previously adsorbate-free (-111) face of monoclinic-phase HfO2 in which 1.5 oxygen atoms per nm² have been exchanged for sulfur, reaction O(surface) + 1/2 S2(g) → S(surface) + 1/2 O2(g), surface unit cell of 1.31 nm² | RPBE//r2SCAN+rVV10 (remark: not checked against measurements) | mean energy change of the reaction on going from zero to this coverage 1.40 eV
H-covered Al(111) at a coverage of 1.2 H atoms/nm², starting from the clean surface, reaction 1/2 H2(g) → H(surface), surface unit cell of 0.83 nm² | rev-vdW-DF2//r2SCAN+rVV10 (remark: r2SCAN+rVV10 missed its lab check) | mean energy change of the reaction on going from zero to this coverage 0.24 eV
I-covered Cu(100) at a coverage of 11.8 I atoms/nm², starting from the clean surface, reaction 1/2 I2(g) → I(surface), surface unit cell of 1.01 nm² | r2SCAN+rVV10 (remark: this method missed its lab check; a rebuilt layer, which a real surface needn't reach) | mean energy change of the reaction on going from zero to this coverage -1.27 eV | mean energy of reaction for raising the coverage from 7.9 per nm² to this value -0.37 eV